First-principles data

* Ca2Ni3AgSb4 (P-4m2), neutral Sb vacancy (site 2 of 3), 30-atom cell: r²SCAN mean outward shift of the defect site's first shell of neighbours 0.102 Å, largest shift of a host atom 0.183 Å
* thallium astatide (Fm$\bar{3}$m), point defect V$_{\mathrm{At}}^{×}$, supercell size: 32 atoms: r²SCAN mean outward shift of the defect site's first shell of neighbours 0.058 Å, largest shift of a host atom 0.058 Å
* CuGaSiO4 (I212121), neutral Cu vacancy defect, 28-atom host supercell: r²SCAN mean outward shift of the defect site's first shell of neighbours 0.053 Å, largest shift of a host atom 0.257 Å
* Sc3Pd4Ag (R-3m), neutral Sc vacancy (14-fold site), 32-atom cell: r²SCAN mean outward shift of the defect site's first shell of neighbours -0.071 Å, largest shift of a host atom 0.565 Å
* Sn$_2$AgAu$_7$Sb$_2$ (C2/m), point defect V$_{\mathrm{Au}}^{×}$ (12-fold site), supercell size: 24 atoms: GGA-PBEsol mean outward shift of the defect site's first shell of neighbours -0.029 Å, largest shift of a host atom 0.052 Å
* BaAu2SnSb (I-4m2), neutral Sb-on-Sn antisite, 25-atom cell: r²SCAN mean outward shift of the defect site's first shell of neighbours 0.054 Å, largest shift of a host atom 0.070 Å
* Ge2Bi2Te5 (P1), neutral Te vacancy (site 6 of 10), 36-atom cell: GGA-PBEsol mean outward shift of the defect site's first shell of neighbours -0.094 Å, largest shift of a host atom 1.125 Å
* ZrHfN$_2$O (I4mm), point defect V$_{\mathrm{N}}^{×}$, supercell size: 25 atoms: r²SCAN mean outward shift of the defect site's first shell of neighbours 0.068 Å, largest shift of a host atom 0.079 Å